Calculated properties

amorphous In-Zn-O with In:Zn = 2:1, In atom (bonded to 5 O; 3.34 Å from the defect) at an O vacancy holding two H (charge 0; as two H on metals; the missing O was bonded to 3 In and 1 Zn; nearest metals In at 2.0 Å, In at 2.1 Å, In at 2.4 Å, Zn at 2.7 Å and In at 3.3 Å)
functional: LAK on r2SCAN geometries
remark: such values missed their lab check, which had only other elements; a learned potential made the glass
quadrupole coupling C_Q of ¹¹⁵In: -176 MHz

NH$_{2}$/NH-terminated β-Si$_{3}$N$_{4}$(0001) (6.0 NH$_{2}$ nm⁻², 6.0 NH nm⁻²), band of the N-H stretch of weakly hydrogen-bonded NH2 bonded to Hf and Si (the lower in wavenumber of 2 such; one mode per cell) at the reacting site after the step N-H* + HfBr4 → N-HfBr3* + HBr, supercell cross-section 1.5 nm²
functional: r2SCAN+rVV10
remark: not checked against measurements; the product may have lower forms
infrared intensity (per cell, field normal to the surface): 41 km/mol

amorphous InGaZnO$_{4}$ generated with a cooling rate of 270 K/ps, O vacancy holding one H (charge 0; as H on metal; the missing O was bonded to 2 In and 1 Ga; nearest metals In at 2.0 Å, In at 2.1 Å, Ga at 2.2 Å, Ga at 3.4 Å and In at 3.5 Å)
functional: HSE06 on r2SCAN geometries
remark: not checked against measurements; a learned potential made the glass; the structure isn't a minimum in HSE06; this form is never the stable one in HSE06
standard deviation of the whole ESR pattern from In, Ga and H hyperfine splittings: 324.7 mT
standard deviation of the whole ESR pattern from In, Ga and H hyperfine splittings (without the nucleus that adds most): 87.4 mT
participation ratio of the spin (as a share of a cell of about 170 atoms): 0.049

anatase TiO2 (I41/amd), Al on Ti's site next to Y on Ti's site, charge 0, atom: Y with 6 O at 2.11 to 2.28 Å, part of the defect
functional: HSE06 ΔSCF on r2SCAN geometries
remark: such values missed their lab check, which had only other elements
core-level Y 3d binding-energy shift (relative to Y on Ti's site at charge -1): 0.83 eV

gaseous TiCl(OMe)2, name: chlorodimethoxotitanium
functional: binary-encounter-Bethe (BEB) theory on G0W0 levels//ωB97X-D3(BJ)
remark: not checked against measurements
total electron-impact ionization cross section at 50 eV: 15.7 Å²
total electron-impact ionization cross section at 70 eV: 16.8 Å²
total electron-impact ionization cross section at 100 eV: 16.6 Å²
total electron-impact ionization cross section at 200 eV: 13.5 Å²
total electron-impact ionization cross section at 500 eV: 8.12 Å²
total electron-impact ionization cross section at 1000 eV: 4.96 Å²

a-In–Ga–Zn–O with cation ratio In:Ga:Zn = 5:1:3, O atom (bonded to 3 In and 1 Zn; to 2 In and 2 Zn without the defect; 2.19 Å from the defect) at an O vacancy (charge +2; the missing O was bonded to 2 In and 2 Zn; nearest metals In at 2.1 Å, Zn at 2.2 Å, In at 2.6 Å, Zn at 2.8 Å and In at 3.4 Å)
functional: r2SCAN
remark: such values missed their lab check; a learned potential made the glass
quadrupole coupling C_Q of ¹⁷O: 2.20 MHz
field-gradient asymmetry η: 0.40

atomic Cl adsorbed on Si-terminated Mo3Si(110) precovered with 8.9 Cl per nm², 1.35 nm² cell
functional: optB88-vdW//rev-vdW-DF2
remark: the same calculation in rev-vdW-DF2 missed its lab check on clean surfaces; the layer rearranges into a higher form than its reference, and a lower one may exist
adsorption energy (negative if bound): -2.03 eV
change in adsorption energy from the clean surface (positive if weaker): 1.29 eV

gaseous Mo(PhEt)(CO)2, name: dicarbonyl(ethylbenzene)molybdenum
functional: binary-encounter-Bethe (BEB) theory on G0W0 levels//ωB97X-D3(BJ)
remark: not checked against measurements
electron-impact ionization rate coefficient (Maxwellian electrons, kT = 2 eV): 2.6e-15 m³/s
electron-impact ionization rate coefficient (Maxwellian electrons, kT = 3 eV): 1.3e-14 m³/s
electron-impact ionization rate coefficient (Maxwellian electrons, kT = 5 eV): 6e-14 m³/s
electron-impact ionization rate coefficient (Maxwellian electrons, kT = 10 eV): 2.6e-13 m³/s

a single Al adatom at a close-packed step of Rh(100)
functional: PBEsol
remark: the same calculation in r2SCAN+rVV10 missed its lab check on metal adatoms
adsorption energy at the step's foot, from the free atom (negative if bound): -5.977 eV

AlN (aluminum nitride), substitutional Re impurity at the Al site, total magnetic moment 2 μB for q = +2 and 1 μB for q = +1
functional: DD-r2SCAN
remark: such values missed their lab check
emission width at 0 K (electron capture at charge +2): 0.47 eV
emission width at 0 K (hole capture at charge +1): 0.47 eV

a-In–Ga–Zn–O with cation ratio In:Ga:Zn = 5:1:6, Zn atom (neighbours O at 1.97, 2.01 and 2.01 Å; H at 1.66 Å; nearest metal Zn at 2.85 Å; 1.66 Å from the defect) at an O vacancy holding two H (charge 0; as two H on metals; the missing O was bonded to 4 Zn; nearest metals Zn at 1.9 Å, Zn at 1.9 Å, Zn at 1.9 Å, Zn at 2.2 Å and Ga at 3.5 Å)
functional: r2SCAN
remark: not checked against measurements; a learned potential made the glass; with the core hole its sign may differ
initial-state Zn 1s binding-energy shift (relative to its element's mean in the defect-free film): 0.75 eV
initial-state Zn 1s binding-energy shift (relative to the same atom without the defect): -0.15 eV

CH$_{3}$C(CH$_{2}$)NCH* → CH$_{2}$C(CH$_{2}$)NCH* + H* on the Ni/Si-terminated NiSi(010) surface (lattice parameters b < a < c)
functional: r2SCAN+rVV10//rev-vdW-DF2
remark: not checked against measurements
reaction energy (each species adsorbed separately): 0.03 eV

free-standing Hf$_{0.5}$Zr$_{0.5}$O$_{2}$ slab (parent phase: tetragonal P42/nmc, orientation: (101), cation layers: 6), 3.6 × 3.6 × 5.2 Å cell for indexing, Hf and Zr alternating by plane, bare, 1 Ca replacing Hf and 1 V_O per 45 Å² cell, dopants in the middle layers of the film
functional: PBEsol on r2SCAN+rVV10 geometries
remark: not checked against measurements; the doped film is only metastable; includes a rearrangement of a face
solution energy (taking up rock-salt CaO and giving off monoclinic HfO2): -0.103 eV per Ca
magnitude of the change on doping in the vacuum-level step: 0.28 eV

the transition state of the gas-phase protolysis Ru(CH3)Cp(CO)2 + CH3CH2OH → Ru(CH3CH2O)Cp(CO)2 + CH4, singlet path
functional: ωB97X-D3(BJ)
H-C distance (forming bond): 1.30 Å
H-C Mayer bond order (forming bond): 0.56

C diffusion along the Σ11 (332)[1-10] symmetric tilt grain boundary in fcc Cu
functional: RPBE
remark: the same calculation in r2SCAN missed its lab check
activation energy including any defect formation (along [1-10]): 0.59 eV
activation energy including any defect formation (along [11-3]): 1.49 eV
activation energy in the easiest direction minus the bulk's: -0.47 eV
activation energy in the easiest direction minus the bulk's, plus the segregation energy: -1.11 eV

rock-salt PbSe (Fm-3m), interstitial F
functional: HSE06
distance from the F atom to its nearest neighbour, Pb (charge -1): 2.51 Å

C (carbon) (Fd$\bar{3}$m, no. 227), interstitial C, charge -1, D2 but nearly D2d symmetry, local vibrational mode: the highest of 2, mainly a stretch of C-C
functional: PBEsol at r2SCAN's lattice
harmonic wavenumber: 1889 cm-1

4H-SiC(0001), with one H on each top Si atom, after replacing 3.1 H per nm² by Br, 0.98 nm² cell
functional: r2SCAN+rVV10
remark: on the hexagonally stacked one of this polytype's two terraces
number of broken back bonds in the cell: 0

GaAs (gallium arsenide) (F$\bar{4}$3m, no. 216), V_As at the As core of the perfect 60° dislocation, Burgers vector 1/2⟨110⟩, line along ⟨110⟩, glide plane (111), core structure: glide set, with a 5/7 ring and a single period, one defect per 16.0 Å of line
functional: dielectric-dependent r2SCAN hybrid on r2SCAN geometries
remark: the same calculation in r2SCAN missed its lab check in Si; includes the potential of a charged line, which depends on the cell
binding energy to the dislocation (positive if they attract, Fermi level at mid-gap, charge -1 at the core and +1 in the bulk): 2.68 eV

amorphous Al3V, melt-quenched, begun with parallel moments, atoms at rest, two spin channels in parallel
functional: r2SCAN + Kubo-Greenwood on PBEsol geometries
remark: the same calculation in PBEsol missed its lab check on glasses; spin mixing could raise it; some moments ended antiparallel, which may not be the lowest order; this functional tends to overestimate metals' moments; a learned potential made the glass
residual resistivity: 182 μΩ cm

2-atom Mo cluster on hydroxylated monoclinic HfO$_{2}$($\bar{1}$11), with 2.3 terminal OH and 2.3 bridging OH per nm², most favorable adsorption geometry found, cluster unreacted with the surface
functional: rev-vdW-DF2
remark: the same calculation in r2SCAN+rVV10 missed its lab check; the intact adatom is only metastable
binding energy per atom against isolated adatoms (positive if bound): 1.57 eV
energy to detach one atom as an isolated adatom: 3.14 eV

gas-phase abstraction Ru(C2H5)Cp(CO)2 + Cl → Ru(CH3CH)Cp(CO)2 + HCl
functional: r2SCAN-D4//ωB97X-D3(BJ)
remark: the same calculation in ωB97M-V missed its lab check on transition metals' reaction enthalpies
reaction enthalpy at 298 K: -45.7 kJ/mol

clean Si(001)-(2×1) surface, ε$_{xx}$ = ε$_{yy}$ = +1.5%, reaction Sn (adatom) + Si (top layer) → Sn (top layer) + Si (adatom) (an adatom's exchange into the top layer), periodic surface cell, 2.44 nm²
functional: r2SCAN+rVV10
remark: not checked against measurements; a higher saddle may lie on the way; its electronic state is in doubt
activation barrier: 1.13 eV
reverse barrier: 0.96 eV

(CH3)2NNH2* → CH3N(CH2)NH2* + H* on Ir(111) precovered with 2.9 CH2CHCH2/nm², supercell area of 1.03 nm²
functional: rev-vdW-DF2
remark: the layer rearranges into a higher form than its reference, and a lower one may exist
C-H distance in the transition state (breaking bond): 1.53 Å
magnitude of the transition state's imaginary frequency (rigid slab): 811 cm-1
net Bader charge on the adsorbate in the transition state: 0.29 e
zero-point correction to the forward barrier: -0.16 eV

CH$_{3}$OH(a) → CH$_{3}$O(a) + H(a) on Ru(10$\bar{1}$5) precovered with 1.2 2,3-dimethylbutadiene/nm², 1.69 nm² cell, dmbd: 2,3-dimethylbutadiene
functional: optB88-vdW//rev-vdW-DF2
remark: not checked against measurements
reaction energy (each species adsorbed separately): -0.97 eV

cubic Sc2O3 (Ia-3), Al on Sc's site next to N on O's site, in its lowest form at each charge
functional: DD-r2SCAN
remark: the pair may not be bound; not checked against measurements
relaxation volume (charge -1, Fermi level at the valence band top): -4.8 Å³
relaxation volume (charge -1, Fermi level at the conduction band bottom): -6.1 Å³
slope of the formation energy with tensile biaxial strain in the (001) plane (charge -1, Fermi level at the valence band top, minimum over orientations): 62 meV/%
slope of the formation energy with tensile biaxial strain in the (001) plane (charge -1, Fermi level at the valence band top, maximum over orientations): 67 meV/%
slope of the formation energy with tensile strain under uniaxial stress along [110] (charge -1, Fermi level at the valence band top, minimum over orientations): 8 meV/%
slope of the formation energy with tensile strain under uniaxial stress along [110] (charge -1, Fermi level at the valence band top, maximum over orientations): 41 meV/%

aqueous cleavage of the Si-H bond of SiH2(CH3)-H (a cluster model of hydrogen-rich SiC or SiCO) by water, pure water, 3 explicit water molecules added, direct reaction, no adduct formed
functional: PBE0-D3(BJ)/SMD//B3LYP-D4
remark: this method missed its lab check; the change with temperature is unreliable
log10 of the Eyring rate per bond in s⁻¹ (80 °C, in pure water): -7.2
log10 of the Eyring rate per bond in s⁻¹ (160 °C, in pure water): -4.9

one Sc atom on free-standing monolayer 1H-WSe2 with a vacancy of one W and all its six Se neighbours, where it lands
functional: r2SCAN+rVV10
remark: this method missed its lab check
distance from the sheet's mid-plane: 1.19 Å

alpha-Al2O3 (R-3c), Ga on Al's site next to La on Al's site, charge -1, spin 1/2, about C1 symmetry, nucleus: Al with 6 O at 1.84 to 1.98 Å, 3.67 Å from the atom with the most spin
functional: r2SCAN on HSE06 geometries
remark: this charge is never the stable one; the sign means little, as η is near 1
quadrupole coupling eQVzz/h of ²⁷Al: -2.67 MHz

W$_{2}$N (ditungsten nitride) (I4$_{1}$/amd, no. 141), free-standing wire, 0.78 nm across and running along [110],, modeled as a periodic W$_{16}$N$_{8}$ cell of 24 atoms
functional: r2SCAN
remark: not checked against measurements; partly reconstructed from the ideal cut; magnetic here, unlike the bulk, perhaps spuriously
excess energy over the bulk crystal (0 K): 1.046 eV/atom
excess energy per nominal surface area (0 K): 2.70 J/m²

GaP (gallium phosphide), complex formed by a vacant P site and a substitutional Si impurity at the Ga site, charge -1, spin 1/2, about C1 symmetry, nucleus: P with 4 Ga at 2.35 to 2.39 Å, 2.39 Å from the atom with the most spin
functional: PBEsol on HSE06 geometries
remark: a lower, rearranged state exists; the isotropic part lacks core polarization; in a test radical the isotropic part was over 25% off the all-electron value
isotropic ³¹P hyperfine coupling a: 122 MHz
axial ³¹P hyperfine coupling b (A∥ = a + 2b): 14.7 MHz

Hf$_{0.5}$Zr$_{0.5}$O$_{2}$ on Si(001) with an interfacial SiO$_{2}$ layer, O atom (bonded to 1 H at 0.97 Å, 1 Si at 1.70 Å and 1 Zr at 2.22 Å; bonded to the added H; 2.3 Å into the amorphous SiO2 from the SiO2/Hf0.5Zr0.5O2 interface nearest the channel's lower face) at interstitial H (charge +1; 2.8 Å into the amorphous SiO2 from the SiO2/Hf0.5Zr0.5O2 interface nearest the channel's lower face) in a stack
functional: r2SCAN ΔSCF on HSE06 geometries
remark: atoms' shifts narrowly missed their lab check; one small model of the interface
core-level O 1s binding-energy shift (relative to the same atom without the defect): 2.95 eV